Relaxed structures from a DFT study of NO adsorbed on Ir(100)

They can include metastable forms and reference structures, such as a clean host or a free molecule. Learned potentials proposed many of the starting structures, and made any amorphous part.

A slab (Ir80NO), relaxed in rev-vdW-DF2 with the first 48 atoms held:
82
Lattice="10.9144 0 0 0 10.9144 0 0 0 25" pbc="T T F"
Ir 0 0 6
Ir 2.729 0 6
Ir 5.457 0 6
Ir 8.186 0 6
Ir 0 2.729 6
Ir 2.729 2.729 6
Ir 5.457 2.729 6
Ir 8.186 2.729 6
Ir 0 5.457 6
Ir 2.729 5.457 6
Ir 5.457 5.457 6
Ir 8.186 5.457 6
Ir 0 8.186 6
Ir 2.729 8.186 6
Ir 5.457 8.186 6
Ir 8.186 8.186 6
Ir 1.364 1.364 7.929
Ir 4.093 1.364 7.929
Ir 6.822 1.364 7.929
Ir 9.55 1.364 7.929
Ir 1.364 4.093 7.929
Ir 4.093 4.093 7.929
Ir 6.822 4.093 7.929
Ir 9.55 4.093 7.929
Ir 1.364 6.822 7.929
Ir 4.093 6.822 7.929
Ir 6.822 6.822 7.929
Ir 9.55 6.822 7.929
Ir 1.364 9.55 7.929
Ir 4.093 9.55 7.929
Ir 6.822 9.55 7.929
Ir 9.55 9.55 7.929
Ir 0 0 9.859
Ir 2.729 0 9.859
Ir 5.457 0 9.859
Ir 8.186 0 9.859
Ir 0 2.729 9.859
Ir 2.729 2.729 9.859
Ir 5.457 2.729 9.859
Ir 8.186 2.729 9.859
Ir 0 5.457 9.859
Ir 2.729 5.457 9.859
Ir 5.457 5.457 9.859
Ir 8.186 5.457 9.859
Ir 0 8.186 9.859
Ir 2.729 8.186 9.859
Ir 5.457 8.186 9.859
Ir 8.186 8.186 9.859
Ir 1.362 1.359 11.809
Ir 4.095 1.359 11.809
Ir 6.828 1.368 11.826
Ir 9.544 1.368 11.827
Ir 1.366 4.093 11.811
Ir 4.091 4.093 11.811
Ir 6.815 4.093 11.829
Ir 9.557 4.093 11.829
Ir 1.362 6.827 11.809
Ir 4.095 6.827 11.809
Ir 6.828 6.818 11.827
Ir 9.543 6.818 11.827
Ir 1.363 9.55 11.816
Ir 4.094 9.55 11.816
Ir 6.824 9.55 11.821
Ir 9.547 9.55 11.821
Ir 2.729 0.003 13.635
Ir 0.028 2.721 13.637
Ir 2.729 2.727 13.634
Ir 5.429 2.721 13.637
Ir 0.028 5.465 13.637
Ir 2.729 5.458 13.634
Ir 5.429 5.465 13.637
Ir 0.003 8.187 13.639
Ir 2.729 8.183 13.635
Ir 5.454 8.187 13.639
Ir 8.186 8.19 13.646
Ir 0.003 10.913 13.639
Ir 5.454 10.913 13.639
Ir 8.186 10.911 13.646
Ir 8.185 2.699 13.748
Ir 8.185 5.488 13.748
N 8.185 4.093 15.158
O 8.182 4.092 16.35

A slab (Ir80NO), relaxed in rev-vdW-DF2 with the first 48 atoms held:
82
Lattice="10.9144 0 0 0 10.9144 0 0 0 25" pbc="T T F"
Ir 0 0 6
Ir 2.729 0 6
Ir 5.457 0 6
Ir 8.186 0 6
Ir 0 2.729 6
Ir 2.729 2.729 6
Ir 5.457 2.729 6
Ir 8.186 2.729 6
Ir 0 5.457 6
Ir 2.729 5.457 6
Ir 5.457 5.457 6
Ir 8.186 5.457 6
Ir 0 8.186 6
Ir 2.729 8.186 6
Ir 5.457 8.186 6
Ir 8.186 8.186 6
Ir 1.364 1.364 7.929
Ir 4.093 1.364 7.929
Ir 6.822 1.364 7.929
Ir 9.55 1.364 7.929
Ir 1.364 4.093 7.929
Ir 4.093 4.093 7.929
Ir 6.822 4.093 7.929
Ir 9.55 4.093 7.929
Ir 1.364 6.822 7.929
Ir 4.093 6.822 7.929
Ir 6.822 6.822 7.929
Ir 9.55 6.822 7.929
Ir 1.364 9.55 7.929
Ir 4.093 9.55 7.929
Ir 6.822 9.55 7.929
Ir 9.55 9.55 7.929
Ir 0 0 9.859
Ir 2.729 0 9.859
Ir 5.457 0 9.859
Ir 8.186 0 9.859
Ir 0 2.729 9.859
Ir 2.729 2.729 9.859
Ir 5.457 2.729 9.859
Ir 8.186 2.729 9.859
Ir 0 5.457 9.859
Ir 2.729 5.457 9.859
Ir 5.457 5.457 9.859
Ir 8.186 5.457 9.859
Ir 0 8.186 9.859
Ir 2.729 8.186 9.859
Ir 5.457 8.186 9.859
Ir 8.186 8.186 9.859
Ir 1.371 1.366 11.809
Ir 4.089 1.36 11.814
Ir 6.821 1.369 11.805
Ir 9.563 1.351 11.83
Ir 1.37 4.093 11.82
Ir 4.09 4.093 11.817
Ir 6.82 4.093 11.814
Ir 9.549 4.093 11.811
Ir 1.371 6.82 11.809
Ir 4.088 6.826 11.814
Ir 6.821 6.817 11.805
Ir 9.563 6.834 11.829
Ir 1.361 9.55 11.821
Ir 4.096 9.55 11.821
Ir 6.812 9.55 11.813
Ir 9.543 9.55 11.823
Ir 5.46 0.003 13.638
Ir 8.166 0.003 13.635
Ir 2.732 2.722 13.634
Ir 5.46 2.726 13.636
Ir 8.18 2.73 13.635
Ir 10.912 2.741 13.634
Ir 10.912 5.445 13.634
Ir 2.732 5.464 13.634
Ir 5.46 5.459 13.636
Ir 8.18 5.456 13.635
Ir 5.46 8.183 13.639
Ir 8.166 8.182 13.635
Ir 10.873 0.064 13.693
Ir 10.873 8.121 13.693
Ir 2.725 0.057 13.756
Ir 2.725 8.129 13.756
N 2.076 9.55 14.954
O 0.694 9.55 15.139

A slab (Ir80NO), relaxed in rev-vdW-DF2 with the first 48 atoms held:
82
Lattice="10.9144 0 0 0 10.9144 0 0 0 25" pbc="T T F"
Ir 0 0 6
Ir 2.729 0 6
Ir 5.457 0 6
Ir 8.186 0 6
Ir 0 2.729 6
Ir 2.729 2.729 6
Ir 5.457 2.729 6
Ir 8.186 2.729 6
Ir 0 5.457 6
Ir 2.729 5.457 6
Ir 5.457 5.457 6
Ir 8.186 5.457 6
Ir 0 8.186 6
Ir 2.729 8.186 6
Ir 5.457 8.186 6
Ir 8.186 8.186 6
Ir 1.364 1.364 7.929
Ir 4.093 1.364 7.929
Ir 6.822 1.364 7.929
Ir 9.55 1.364 7.929
Ir 1.364 4.093 7.929
Ir 4.093 4.093 7.929
Ir 6.822 4.093 7.929
Ir 9.55 4.093 7.929
Ir 1.364 6.822 7.929
Ir 4.093 6.822 7.929
Ir 6.822 6.822 7.929
Ir 9.55 6.822 7.929
Ir 1.364 9.55 7.929
Ir 4.093 9.55 7.929
Ir 6.822 9.55 7.929
Ir 9.55 9.55 7.929
Ir 0 0 9.859
Ir 2.729 0 9.859
Ir 5.457 0 9.859
Ir 8.186 0 9.859
Ir 0 2.729 9.859
Ir 2.729 2.729 9.859
Ir 5.457 2.729 9.859
Ir 8.186 2.729 9.859
Ir 0 5.457 9.859
Ir 2.729 5.457 9.859
Ir 5.457 5.457 9.859
Ir 8.186 5.457 9.859
Ir 0 8.186 9.859
Ir 2.729 8.186 9.859
Ir 5.457 8.186 9.859
Ir 8.186 8.186 9.859
Ir 1.367 1.367 11.812
Ir 4.09 1.367 11.812
Ir 6.819 1.358 11.81
Ir 9.553 1.358 11.81
Ir 1.367 4.091 11.812
Ir 4.09 4.091 11.812
Ir 6.819 4.099 11.81
Ir 9.553 4.099 11.81
Ir 1.358 6.819 11.81
Ir 4.099 6.819 11.81
Ir 6.836 6.836 11.844
Ir 9.536 6.836 11.844
Ir 6.835 9.536 11.843
Ir 9.536 9.536 11.843
Ir 1.358 9.553 11.81
Ir 4.099 9.553 11.81
Ir 0.005 0.005 13.637
Ir 5.452 0.005 13.637
Ir 8.186 0.045 13.638
Ir 2.729 2.729 13.634
Ir 5.46 2.729 13.634
Ir 8.186 2.729 13.627
Ir 10.911 2.729 13.634
Ir 8.186 5.412 13.639
Ir 0.005 5.452 13.637
Ir 2.729 5.46 13.634
Ir 5.452 5.452 13.637
Ir 0.045 8.186 13.638
Ir 2.729 8.186 13.627
Ir 5.412 8.186 13.639
Ir 2.729 10.911 13.634
Ir 8.186 8.184 13.911
N 8.184 8.186 15.674
O 8.183 8.182 16.836
